We ran r²SCAN+rVV10 on Ca3DySb3 [Cc, #9] and found that its average electron effective mass is 1.30 m_0.

We ran r²SCAN on Ru2MoAl [P4/mmm, #123] and found that its free-carrier plasma frequency is 5.71 eV, its root mean square (RMS) electron velocity on the Fermi surface is 5.63 ×10⁵ m/s, its product of electrical resistivity ρ and carrier mean free path λ is 9.12 ×10⁻¹⁶ Ω m², its smallest intraband plasma frequency is 2.91 eV, its Drude plasma energy (maximum over directions) is 6.69 eV and its ρ × λ (best axis) is 6.56 ×10⁻¹⁶ Ω m².

We ran r²SCAN on CaLa2Ni6Pt3 [R-3m] and found that its V/N is 16 A^3/atom.

We ran r²SCAN on YPd3Cu2 [P6/mmm, #191] and found that its average Y Bader charge is 1.87 e, its average Pd Bader charge is -0.58 e and its average Cu Bader charge is -0.06 e.

When NbPS [Immm] is calculated with r²SCAN, the spectral reflectance R(λ) at 450 nm is 45 %, the spectral reflectance R(λ) at 550 nm is 44 %, the spectral reflectance R(λ) at 633 nm is 42 % and the spectral reflectance R(λ) at 650 nm is 41 %.

We ran r²SCAN+rVV10 on Li2CdI4 [I-4] and found that its average electron effective mass is 0.44 m_0.

When BaSr3Np2N6 [C2/m] is calculated with r²SCAN, the enthalpy of formation is -1.2 eV atom⁻¹.

We ran r²SCAN on V12CoSn3 [Pmmm, #47] and found that its electron occupation of the 5p subshell per tin atom is 3.3 and its occupied Sn 5p band centre relative to EF is -3.51 eV.

We ran r²SCAN on LaRh2As2 [P4/nmm, #129] and found that its shear modulus μ is 51.7 GPa, its elastic modulus (E) is 138 GPa, its Poisson coefficient is 0.34, its ρ is 8.81 g/cm^3, its bulk modulus under hydrostatic loading is 141 GPa and its universal anisotropy index (5G_V/GR + KV/KR − 6) is 0.39.

We ran r²SCAN+rVV10 on Rb2VS3 [C2/m, #12] and found that its V/N is 29 A^3/atom.

When C14 CaMg2 is calculated with r²SCAN, the product of resistivity and electron mean free path along the least favourable axis is 17.8 ×10⁻¹⁶ Ω m².

When NpPt6B2 [P6/mmm, #191] is calculated with r²SCAN, the neptunium 6d density of states at the Fermi energy per eV per neptunium atom is 0.23, the neptunium 5f density of states at the Fermi energy per eV per neptunium atom is 0.58, the platinum 5d density of states at the Fermi energy per eV per platinum atom is 0.23 and the boron 2p density of states at the Fermi energy per eV per boron atom is 0.15.

When In3Al [R-3m] is calculated with r²SCAN, the hyperbolic bandwidth is 0.00 eV and the average interband ε₂ between 800 and 2500 nm is 85.

When Ir2ZrAl [P4/mmm, #123] is calculated with r²SCAN, the average interband ε₂ between 800 and 2500 nm is 9.9.

When Ca4Ti4GeSi3O20 [P1, #1] is calculated with r²SCAN, the shear modulus μ is 67.9 GPa, the elastic modulus (E) is 173 GPa, the Poisson coefficient is 0.28, the ρ is 3.69 g/cm^3, the bulk modulus under hydrostatic loading is 124 GPa and the universal anisotropy index (5G_V/GR + KV/KR − 6) is 1.6.

When CsAuC2 [P4/mmm, #123] is calculated with r²SCAN, the average Cs Bader charge is 0.85 e, the average Au Bader charge is 0.12 e and the average C Bader charge is -0.48 e.